{"formula": "C18H12N2Se2", "sg": "C2", "xc": "r²SCAN+D3(BJ)", "mean distance from the Se site to its 2 nearest neighbours [Å]": 1.843}